formula & case & method & remark & result \\
\hline
amorphous HfO2 surface with an OH density of 6.7 nm⁻² & reaction O-H* + Hf(NMe2)4 → O-Hf(NMe2)3* + HNMe2 (Hf(NMe2)4 = tetrakis(dimethylamido)hafnium) at a full inhibitor layer of pinacolborane (bound by HBpin + H* → BC6H12O2* + H2; 3.3 per nm²), lateral cell area 1.19 nm², under 10 Pa of gas & transition-state theory on HSE06-D3(BJ)//r2SCAN+rVV10 & not checked against measurements; from a constrained structure, not a true saddle; one patch of a glass that a learned potential made; with estimated vibrations & base-10 logarithm of the unimolecular rate constant from the adsorbed state in s⁻¹ at 250 °C -55.7 \\
bare TiN(100) surface & reaction RuO4 → RuO3* + O* at a full inhibitor layer of 1,2,4-triazole (bound by triazole → C2H2N3* + ½ H2; 5.6 per nm²), lateral cell area 1.78 nm², under 10 Pa of gas & transition-state theory on rev-vdW-DF2//r2SCAN+rVV10 & not checked against measurements; from a constrained structure, not a true saddle; the top may be a constrained point on the way into the layer; with estimated vibrations & base-10 logarithm of the unimolecular rate constant from the adsorbed state in s⁻¹ at 250 °C -4.6; log kb (base 10, backward reaction, s⁻¹) at 250 °C -6.7; log10 of the reactive sticking coefficient at 250 °C -17.3 \\
β-Si3N4(0001) with 6.0 OH and 6.0 NH per nm², carrying the product of O-H* + Ru(PhEt)(Et-chd) → O-Ru(PhEt)(Et-chd·H)* & reaction Ru(PhEt)(Et-chd·H)* + H2 → Ru(Et-chd·H)(H2)* + PhEt (with further changes of bonds), lateral cell area 1.50 nm², under 10 Pa of gas & transition-state theory on optB88-vdW//r2SCAN+rVV10 & not checked against measurements; a lower path may exist; from a constrained structure, not a true saddle; the ligand could probably leave far faster unaided; the slab has a lower form; with estimated vibrations & base-10 logarithm of the unimolecular rate constant from the adsorbed state in s⁻¹ at 250 °C 1.3 \\
methylated a-SiO2 representing SiOCH, with surface densities of 2.8 nm⁻² for Si-CH3 and 1.4 nm⁻² for OH & reaction O-[C3H9Si]* + AlH3(NMe3) → O-AlH2(NMe3)* + [C3H9Si]H (AlH3(NMe3) = trihydrido(trimethylamine)aluminium) at a full inhibitor layer of (dimethylamino)trimethylsilane (bound by SiMe3(NMe2) + H* → SiC3H9* + C2H7N; 0.7 per nm²), lateral cell area 1.45 nm², under 10 Pa of gas & transition-state theory on ωB97M-V//r2SCAN+rVV10 & not checked against measurements; an unconfirmed saddle; one patch of a glass that a learned potential made; the slab may have a lower form; with estimated vibrations & base-10 logarithm of the unimolecular rate constant from the adsorbed state in s⁻¹ at 250 °C 2.1 \\
OH-terminated a-WO3 (4.1 OH/nm²) as a model for tungsten native oxide & reaction O-[C6H11]* + MoCl5 → O-MoCl4* + [C6H11]Cl at a full inhibitor layer of 3-hexyne (bound by hexyne + H* → C6H11*; 2.7 per nm²), less one molecule per cell,, lateral cell area 1.46 nm², under 10 Pa of gas & transition-state theory on optB88-vdW//r2SCAN+rVV10 & not checked against measurements; a higher saddle may lie on the way; from a constrained structure, not a true saddle; may be too low, as electrons probably enter the slab's coarsely sampled conduction band; one patch of a glass that a learned potential made; with estimated vibrations & base-10 logarithm of the unimolecular rate constant from the adsorbed state in s⁻¹ at 400 °C -10.8 \\
bare amorphous Al2O3 & reaction [C6H6N]* + HfCl4 → Cl* + [C6H6N]HfCl3 at a full inhibitor layer of aniline (bound by aniline → C6H6N* + H*; 2.7 per nm²), less one molecule per cell,, 1.11 nm² cell, gas at 10 Pa & transition-state theory on rev-vdW-DF2//r2SCAN+rVV10 & not checked against measurements; from a constrained structure, not a true saddle; one patch of a glass that a learned potential made; the products lie above the transition state; with estimated vibrations & base-10 logarithm of the unimolecular rate constant from the adsorbed state in s⁻¹ at 250 °C -2.8 \\
bare Ru(0001) & reaction Ru(EtCp)2 → C14H17Ru* + H* (by C-H scission; Ru(EtCp)2 = bis(ethylcyclopentadienyl)ruthenium) at a full inhibitor layer of hexanethiol (bound by HexSH → C6H13S* + ½ H2; 5.7 per nm²), less one molecule per cell,, 1.57 nm² cell, gas at 10 Pa & transition-state theory on optB88-vdW//r2SCAN+rVV10 & not checked against measurements; with estimated vibrations & base-10 logarithm of the unimolecular rate constant from the adsorbed state in s⁻¹ at 250 °C -2.5 \\
clean Cu(111) & reaction AlMe2(OiPr) → C5H12AlO* + H* (by C-H scission; AlMe2(OiPr) = isopropoxodimethylaluminium) at a full inhibitor layer of acetylacetone (enol) (bound by Hacac → C5H7O2* + ½ H2; 2.7 per nm²), lateral cell area 1.48 nm², under 10 Pa of gas & transition-state theory on optB88-vdW//r2SCAN+rVV10 & not checked against measurements; the inhibitors move aside, over an unknown barrier; with estimated vibrations & base-10 logarithm of the unimolecular rate constant from the adsorbed state in s⁻¹ at 250 °C -7.3 \\
Si0.5Ge0.5(100)-(2×1), with one H on each dimer atom & reaction Si-H* + Hf(NMe2)4 → Si-NMe2* + HfH(NMe2)3 (Hf(NMe2)4 = tetrakis(dimethylamido)hafnium), 1.22 nm² cell, gas at 10 Pa & transition-state theory on HSE06-D3(BJ)//r2SCAN+rVV10 & r2SCAN+rVV10 missed its lab check on sticking probabilities; an approximate top, which may be no true saddle; one random arrangement of the alloy; with estimated vibrations & base-10 logarithm of the unimolecular rate constant from the adsorbed state in s⁻¹ at 250 °C 4.0 \\
clean W(110) & reaction MoCp2H2 → MoH(C5H5)2* + H* (MoCp2H2 = bis(cyclopentadienyl)dihydridomolybdenum) at a full inhibitor layer of butanethiol (bound by BuSH → C4H9S* + ½ H2; 6.1 per nm²), less one molecule per cell,, lateral cell area 1.48 nm², under 10 Pa of gas & transition-state theory on rev-vdW-DF2//r2SCAN+rVV10 & not checked against measurements; from a constrained structure, not a true saddle; other bonds change too; the inhibitors move aside, over an unknown barrier; the reference layer relaxed to a lower form; the top may be a constrained point on the way into the layer; with estimated vibrations & base-10 logarithm of the unimolecular rate constant from the adsorbed state in s⁻¹ at 250 °C -7.8 \\
bare Co(0001) & reaction [C4H9S]* + HfCl4 → Cl* + [C4H9S]HfCl3 at a full inhibitor layer of butanethiol (bound by BuSH → C4H9S* + ½ H2; 6.1 per nm²), less one molecule per cell,, 1.47 nm² cell, gas at 10 Pa & transition-state theory on rev-vdW-DF2//r2SCAN+rVV10 & not checked against measurements; from a constrained structure, not a true saddle; the products lie above the transition state; the top may be a constrained point on the way into the layer; with estimated vibrations & base-10 logarithm of the unimolecular rate constant from the adsorbed state in s⁻¹ at 250 °C 4.9 \\
Ge(100)-(2×1), with one H on each dimer atom & reaction Si2H6 → SiH3* + SiH3*, 1.28 nm² cell, gas at 10 Pa & transition-state theory on HSE06-D3(BJ)//r2SCAN+rVV10 & r2SCAN+rVV10 missed its lab check on sticking probabilities; a lower path may exist; with estimated vibrations & base-10 logarithm of the unimolecular rate constant from the adsorbed state in s⁻¹ at 250 °C -12.0 \\
hydroxylated hexagonal La2O3(0001) (10.0 OH/nm²) & reaction HfCl4 → HfCl3* + Cl* at a full inhibitor layer of aniline (bound by aniline + OH* → C6H6N* + H2O; 3.3 per nm²), less one molecule per cell,, lateral cell area 1.20 nm², under 10 Pa of gas & transition-state theory on HSE06-D3(BJ)//r2SCAN+rVV10 & not checked against measurements; from a constrained structure, not a true saddle; the inhibitors move aside, over an unknown barrier; the slab has a lower form; the surface has many forms, and lower ones may exist; with estimated vibrations & base-10 logarithm of the unimolecular rate constant from the adsorbed state in s⁻¹ at 250 °C 9.0 \\
clean Rh(111) & reaction MoO2Cl2 → MoOCl2* + O*, lateral cell area 0.99 nm², under 10 Pa of gas & transition-state theory on rev-vdW-DF2//r2SCAN+rVV10 & this method missed its lab check on sticking probabilities; its electronic state is in doubt; r2SCAN+rVV10's magnetism here may be an artefact; with estimated vibrations & base-10 logarithm of the unimolecular rate constant from the adsorbed state in s⁻¹ at 250 °C 5.6 \\
amorphous MoO3 slab with 4.1 OH per nm², standing in for the native oxide on Mo, on which O-H* + MoO2Br2 → O-MoO2Br* + HBr has taken place & reaction MoO2Br* + H2 → (MoO2Br·H2)* (with its H-H bond parted), lateral cell area 1.46 nm², under 10 Pa of gas & transition-state theory on HSE06-D3(BJ)//r2SCAN+rVV10 & not checked against measurements; a structure isn't fully relaxed; one patch of a glass that a learned potential made; the path was followed in a higher electronic state; the precursor's own reaction is doubtful; with estimated vibrations & base-10 logarithm of the unimolecular rate constant from the adsorbed state in s⁻¹ at 250 °C -7.6 \\